First-principles data

## PtTiTe3S (P3m1), on the lattice of PtPdTe3S
rVV10 results
average nearest-neighbor distance: 2.669 Å
average distance from the Ti site to its 6 nearest neighbors: 2.693 Å

## antiperovskite ZnNi₃C, (001) plane strained biaxially by +1.6%, remaining dimensions unchanged
r2SCAN results
average nearest-neighbor distance: 2.037 Å
shortest Zn nearest-neighbour distance: 2.660 Å
maximum first-shell Zn–neighbour separation r_max: 2.681 Å

## AlBF4 (I-42m), on the lattice of GaBF4
HSE06 results
average nearest-neighbor distance: 1.627 Å
average distance from the Al site to its 8 nearest neighbors: 2.805 Å

## PtLaGe₂Si (#107), with the lattice vectors of LaNiGe₂Si
r2SCAN results
average nearest-neighbor distance: 2.546 Å
average distance from the Pt site to its 5 nearest neighbors: 2.439 Å

## Ag₄Nb (#87), (001) plane strained biaxially by -3%, remaining dimensions unchanged
r2SCAN results
average nearest-neighbor distance: 2.777 Å
shortest Nb nearest-neighbour distance: 2.785 Å
maximum first-shell Nb–neighbour separation r_max: 2.872 Å

## HfK₂Cl₄Br₂ (#87), with the lattice vectors of Rb₂HfCl₄Br₂
r2SCAN results
average nearest-neighbor distance: 2.679 Å
average distance from the K site to its 12 nearest neighbors: 3.711 Å

## Sb₃InSe₂S₂Te₂ (#8), with the lattice vectors of Sb₃GaSe₂S₂Te₂
r2SCAN+D3(BJ) results
average nearest-neighbor distance: 2.758 Å
average distance from the In site to its 4 nearest neighbors: 2.708 Å

## CoB (Pnma), +4.5% shear strain between [001] and [010]
r2SCAN results
average nearest-neighbor distance: 1.935 Å
shortest B nearest-neighbour distance: 1.807 Å
maximum first-shell B–neighbour separation r_max: 2.131 Å

## SnBe₂GeP₄ (#82), with the lattice vectors of Be₂SnSiP₄
r2SCAN results
average nearest-neighbor distance: 2.221 Å
average distance from the Ge site to its 4 nearest neighbors: 2.330 Å

## CaPd2PSi (I4mm), on the lattice of CaPd2PAs
r2SCAN results
average nearest-neighbor distance: 2.532 Å
average distance from the Si site to its 5 nearest neighbors: 2.431 Å

## CuPd₂Zn (#225), with the lattice vectors of MgPd₂Cu
r2SCAN results
average nearest-neighbor distance: 2.643 Å
average distance from the Zn site to its 8 nearest neighbors: 2.643 Å

## Zn₄MgSeTe₄ (#44), with the lattice vectors of CdZn₄SeTe₄
r2SCAN results
average nearest-neighbor distance: 2.597 Å
average distance from the Mg site to its 4 nearest neighbors: 2.701 Å

## PtCaAs₂O₈ (#12)
r2SCAN results
remark: doubtful: two programs disagree under PBEsol
average nearest-neighbor distance: 1.769 Å

## MgSrSe₂ (#166), (0001) plane strained biaxially by +1.5%, remaining dimensions unchanged
r2SCAN results
average nearest-neighbor distance: 2.909 Å
shortest Se nearest-neighbour distance: 2.845 Å
maximum first-shell Se–neighbour separation r_max: 3.100 Å

## lutetium hafnate (#12), with the lattice vectors of La₂Hf₂O₇
HSE06 results
average nearest-neighbor distance: 2.073 Å
average distance from the Lu site to its 6 nearest neighbors: 2.372 Å

## RuRh4Ga5 (P4/mmm), on the lattice of RuRh4Al5
r2SCAN results
average nearest-neighbor distance: 2.559 Å
average distance from the Ga site to its first coordination shell: 2.668 Å